Within rev-vdW-DF2, the reaction SiH2I2* → SiHI2* + H* on Si-terminated tetragonal WSi2(112) precovered with 12.9 O per nm² (1.24 nm² cell) (remark: this method missed its lab check on clean surfaces' barriers; the surface itself rearranges; it may split as it lands; may include a further rebuilding of the surface) is found to have an energy barrier for the surface reaction from the adsorbed initial state of 1.28 eV. Within RPBE//rev-vdW-DF2, the reaction Ru(Me-amd)2(CO)2* → Ru(Me-amd)(CO)2* + Me-amd* on Ru(10-15) precovered with 5.9 Al per nm² (1.69 nm² cell, Me-amd: N,N'-dimethylacetamidinate) (remark: DFT didn't follow the whole path) is found to have an energy barrier for the surface reaction from the adsorbed initial state of 0.00 eV and a TS energy vs. gas-phase reactant of -1.04 eV. the reaction SiH3CH3* → CH3* + SiH3* on Si-terminated tetragonal MoSi2(112) precovered with 2.4 (CH3)3CN per nm² (1.65 nm² of surface per periodic cell) was studied in r2SCAN+rVV10//rev-vdW-DF2 (remark: the same calculation in rev-vdW-DF2 missed its lab check on clean surfaces' barriers; a structure isn't fully relaxed; the barrier may be too low, as DFT didn't follow the whole path), where its energy barrier for the surface reaction from the adsorbed initial state equals 1.85 eV, its reverse barrier referenced to the products adsorbed separately equals 2.46 eV and its TS energy vs. gas-phase reactant equals 1.56 eV. Within optB88-vdW//rev-vdW-DF2, the dissociation of adsorbed CH3N(CH3)CH(O)CHN(CH3)CH3 into adsorbed CH3N(CH2)CHCH(O)N(CH3)CH3 and H on Co(0001) (remark: the same calculation in rev-vdW-DF2 missed its lab check) is found to have an energy barrier for the surface reaction from the adsorbed initial state of 0.87 eV. CH3CH(CH3)O(a) → CH3CHCH3(a) + O(a) on Ti5Si3(0001)-Si/Ti was studied in rev-vdW-DF2 (remark: this method missed its lab check; the program warned about an electronic state), where its energy barrier for the surface reaction from the adsorbed initial state equals 0.70 eV. MoO2I2(ads) → MoOI2(ads) + O(ads) on Mo(110) at a CH3 precoverage of 7.1 nm⁻² (1.12 nm² of surface per periodic cell) was studied in optB88-vdW//rev-vdW-DF2 (remark: the same calculation in rev-vdW-DF2 missed its lab check on clean surfaces' barriers; the saddle has no imaginary mode on a rigid slab), where its energy barrier for the surface reaction from the adsorbed initial state equals 0.56 eV, its TS energy vs. gas-phase reactant equals -2.68 eV and its transition-state destabilisation relative to the clean surface, both energies referenced to the gas (positive = less stable) equals 3.07 eV. Within r2SCAN+rVV10//rev-vdW-DF2, CHC(a) → CH(a) + C(a) on the iridium (100) surface (remark: the same calculation in rev-vdW-DF2 missed its lab check) is found to have an energy barrier for the surface reaction from the adsorbed initial state of 1.35 eV. CHCHCC(a) → CCHCC(a) + H(a) on RuAl(110)-Al/Ru was studied in r2SCAN+rVV10//rev-vdW-DF2 (remark: the same calculation in rev-vdW-DF2 missed its lab check; the slab's lower magnetic state isn't used), where its energy barrier for the surface reaction from the adsorbed initial state equals 0.72 eV. the reaction ScCp2Cl* → ScCpCl* + (Cp)* on Al/Sc-terminated Al3Sc(111) precovered with 15.3 Al per nm² (2.03 nm² of surface per periodic cell) was studied in optB88-vdW//rev-vdW-DF2 (remark: the same calculation in rev-vdW-DF2 missed its lab check on clean surfaces' barriers; the surface itself rearranges; the layer rearranges into a higher form than its reference, and a lower one may exist; only an estimate, as no saddle converged; DFT didn't follow the whole path), where its energy barrier for the surface reaction from the adsorbed initial state equals 1.19 eV and its TS energy vs. gas-phase reactant equals -0.73 eV. the reaction Pt(CH3)2(CO)2* → Pt(CH2)(CH3)(CO)2* + H* on Si-terminated PtSi(011) (axes b < a < c) precovered with 15.8 Si per nm² (1.58 nm² of surface per periodic cell) was studied in rev-vdW-DF2 (remark: this method missed its lab check on clean surfaces' barriers; the surface itself rearranges; the search may have missed a lower arrangement of the layer; a lower path, on which other bonds change too, may exist), where its energy barrier for the surface reaction from the adsorbed initial state equals 1.42 eV and its TS energy vs. gas-phase reactant equals 0.34 eV. Within optB88-vdW//rev-vdW-DF2, the reaction Al(CH3)2ClF* → Al(CH3)2Cl* + F* on Al-terminated D023-ZrAl3(110) (remark: the same calculation in rev-vdW-DF2 missed its lab check) is found to have an energy barrier for the surface reaction from the adsorbed initial state of 0.99 eV. the reaction Cu(cod)* → Cu(cyclo[CH2CH2CHCHCH2CHCHCH])* + H* on Al/Cu-terminated θ-CuAl2(101) (cod: 1,5-cyclooctadiene) was studied in optB88-vdW//rev-vdW-DF2 (remark: the same calculation in rev-vdW-DF2 missed its lab check), where its energy barrier for the surface reaction from the adsorbed initial state equals 0.98 eV. the reaction HiPr-amd* → iPr-amd* + H* on Al/Cu-terminated η2-CuAl(001) (axes b < c < a) (HiPr-amd: N,N'-diisopropylacetamidine, iPr-amd: N,N'-diisopropylacetamidinate) was studied in RPBE//rev-vdW-DF2 (remark: the barrier may be far too high, as the path may not begin at the reactant's lowest pose), where its energy barrier for the surface reaction from the adsorbed initial state equals 0.95 eV and its TS energy vs. gas-phase reactant equals 0.77 eV. Within RPBE//rev-vdW-DF2, Rh(CH2CHCH2)(CO)2* → Rh(CO)2* + CH2CHCH2* on CH2CHCH2-precovered (2.0 nm⁻²) Al/Rh-terminated RhAl(110) (1.01 nm² of surface per periodic cell) (remark: the saddle has no imaginary mode on a rigid slab; the saddle is mainly another motion than the bond's breaking) is found to have an energy barrier for the surface reaction from the adsorbed initial state of 0.89 eV, a TS energy vs. gas-phase reactant of 0.18 eV and a transition-state destabilisation relative to the clean surface, both energies referenced to the gas (positive = less stable) of 0.87 eV. the reaction Hf(CH3O)(MeCp)2(CH3)* → Hf(CH3O)(MeCp)2(CH2)* + H* on Si-terminated HfSi(210) (axes b < c < a) was studied in r2SCAN+rVV10//rev-vdW-DF2 (remark: the same calculation in rev-vdW-DF2 missed its lab check), where its energy barrier for the surface reaction from the adsorbed initial state equals 1.42 eV and its TS energy vs. gas-phase reactant equals -0.66 eV. Within optB88-vdW//rev-vdW-DF2, CH3C(CH)OH(a) → CH3C(CH)O(a) + H(a) on CoSi2(110)-Co/Si (remark: the same calculation in rev-vdW-DF2 missed its lab check) is found to have an energy barrier for the surface reaction from the adsorbed initial state of 0.41 eV. the reaction Zr(CH3O)(MeCp)2(CH3)* → Zr(CH3O)(MeCp)(CH3)* + (MeCp)* on Si-terminated ZrSi2(021) (axes c < a < b) was studied in r2SCAN+rVV10//rev-vdW-DF2 (remark: the same calculation in rev-vdW-DF2 missed its lab check; the saddle is mainly another motion than the bond's breaking), where its energy barrier for the surface reaction from the adsorbed initial state equals 1.90 eV and its TS energy vs. gas-phase reactant equals 0.28 eV. Hf(NH3)Cl3(a) → Hf(NH2)Cl3(a) + H(a) on HfN(100)-Hf/N was studied in optB88-vdW//rev-vdW-DF2 (remark: the same calculation in rev-vdW-DF2 missed its lab check; the barrier may be too low, as DFT didn't follow the whole path), where its energy barrier for the surface reaction from the adsorbed initial state equals 0.25 eV. Within RPBE//rev-vdW-DF2, the reaction Rh(C2H4)2(Cp)* → Rh(C2H4)2* + (Cp)* on Rh(111) precovered with 7.6 CO per nm² (1.57 nm² of surface per periodic cell) (remark: DFT didn't follow the whole path; the reactant is unbound in this method, so this means little) is found to have an energy barrier for the surface reaction from the adsorbed initial state of 0.58 eV. the reaction SiICH3* → SiCH3* + I* on Si-terminated Mo5Si3(110) was studied in RPBE//rev-vdW-DF2, where its energy barrier for the surface reaction from the adsorbed initial state equals 0.30 eV. decomposition of adsorbed SiCl2(CH3)2 to adsorbed SiCl2CH3 and adsorbed CH3 on the Cu(111) surface was studied in r2SCAN+rVV10//rev-vdW-DF2 (remark: the same calculation in rev-vdW-DF2 missed its lab check), where its energy barrier for the surface reaction from the adsorbed initial state equals 2.53 eV and its TS energy vs. gas-phase reactant equals 1.98 eV. Within rev-vdW-DF2, loss of one H atom from adsorbed CH3CH(CH3)NH to the surface, forming CH3CH(CH3)N* and H*, on Al-terminated NiAl(100) (remark: this method missed its lab check) is found to have an energy barrier for the surface reaction from the adsorbed initial state of 1.20 eV. SiCl4* → SiCl3* + Cl* on Br-precovered, Si-terminated TaSi2(10-12) (6.5 Br/nm²) (1.53 nm² of surface per periodic cell) was studied in RPBE//rev-vdW-DF2 (remark: the barrier may be too high, as the path starts above the reactants' lowest state; the layer rearranges into a higher form than its reference, and a lower one may exist; DFT didn't follow the whole path; the reactant is unbound in this method, so this means little), where its energy barrier for the surface reaction from the adsorbed initial state equals 3.38 eV. Within rev-vdW-DF2, the dissociation of adsorbed CH3Br into adsorbed CH3 and Br on W(110) (remark: this method missed its lab check) is found to have an energy barrier for the surface reaction from the adsorbed initial state of 0.29 eV and a TS energy vs. gas-phase reactant of -0.57 eV.